DFT results

r2SCAN+rVV10 predicts that Ia-3 Gd2O3(110)/P-4m2 Ga2AsP(112) [zincblende (110)] has a work of separation W_sep of 1.54 J m-2, a shortest nearest-neighbour distance across the interface of 1.89 angstrom and an interface dipole potential of -2.74 eV. HSE06 + SOC predicts that Zn0.4375Cd0.5625Se/Zn0.125Cd0.25Mg0.625S0.875Se0.125, coherently strained to (001)-oriented InP has a conduction band offset ΔEc (positive if lower in Zn0.4375Cd0.5625Se) of 0.696 eV, a valence band offset ΔEv (positive if lower in Zn0.125Cd0.25Mg0.625S0.875Se0.125) of 0.815 eV, a calculated band gap Eg of Zn0.4375Cd0.5625Se of 1.68 eV and a calculated band gap Eg of Zn0.125Cd0.25Mg0.625S0.875Se0.125 of 3.20 eV. HSE06 + SOC predicts that Al0.4375Ga0.5625Sb/In0.8125Al0.1875Sb, coherently strained to (110)-oriented In0.3125Ga0.6875Sb has a conduction band offset ΔEc (positive if lower in Al0.4375Ga0.5625Sb) of -0.0867 eV, a valence band offset ΔEv (positive if lower in In0.8125Al0.1875Sb) of -0.248 eV, a calculated band gap Eg of Al0.4375Ga0.5625Sb of 0.840 eV and a calculated band gap Eg of In0.8125Al0.1875Sb of 0.504 eV. r2SCAN+rVV10 with HSE06 band edges gives the Pnma SrZnO2(001)/Pnnm FeP2(001) interface a valence band offset ΔEv (positive if lower in FeP2) of -1.91 eV and a conduction band offset ΔEc (positive if lower in FeP2) of 0.330 eV. r2SCAN+rVV10 with HSE06 band edges predicts that Pm-3m Sr3SnO(100) on Pnna GeAsSe(001) (remark: this method failed a lab check: a barrier's change between two metals on one substrate) has a φBn of 1.11 eV and a φBp of 1.17 eV. r2SCAN+rVV10 gives I-42d ZnGeP2(110) on Fm-3m CeO2(110) a work of separation W_sep of 1.40 J m-2, a shortest nearest-neighbour distance across the interface of 1.82 angstrom and an interface dipole potential of 2.19 eV. r2SCAN+rVV10 gives P-3m1 Co2AlSi2(11-20)/Ia-3 La2O3(110) a shortest nearest-neighbour distance across the interface of 1.70 angstrom and an interface dipole potential of 2.81 eV. r2SCAN+rVV10 gives P42/mnm ZnF2(110)/R-3m RbErS2(0001), fit 3 a work of separation W_sep of 0.337 J m-2, a shortest nearest-neighbour distance across the interface of 2.74 angstrom and an interface dipole potential of 2.88 eV. r2SCAN+rVV10 with HSE06 band edges gives Pbcn CaB2O4(001) on P21/c As2Se3(010) a valence band offset ΔEv (positive if lower in As2Se3) of -1.71 eV and a conduction band offset ΔEc (positive if lower in As2Se3) of 3.54 eV. r2SCAN+rVV10 predicts that Pm-3m TbMg(110) on Pm-3m TmIn3(110) has a work of separation W_sep of 2.04 J m-2, a shortest nearest-neighbour distance across the interface of 2.92 angstrom and a contact potential across the interface of -0.318 eV. HSE06 + SOC gives In0.0625Al0.5Ga0.4375N/GaN, coherently strained to (0001)-oriented GaN a conduction band offset ΔEc (positive if lower in In0.0625Al0.5Ga0.4375N) of -0.359 eV, a calculated band gap Eg of In0.0625Al0.5Ga0.4375N of 3.80 eV and a calculated band gap Eg of GaN of 3.22 eV. r2SCAN+rVV10 gives P4/nmm Ta2Se(001)/P4/mmm TiAl(101) a work of separation W_sep of 1.15 J m-2, a shortest nearest-neighbour distance across the interface of 2.55 angstrom and a contact potential across the interface of -0.615 eV.